According to RPBE, an O vacancy near the interface of amorphous HfO2 on monolayer WSe2 (2.0 Å into the amorphous HfO2 from interface 1, total charge 0, reaction: the O vacancy + H2 → 2 H on its cations) (remark: one path at one site in one model; the H2 is bound to the site; not checked against measurements) has an energy of the final state with respect to the neutral site plus free H2 of -1.20 eV.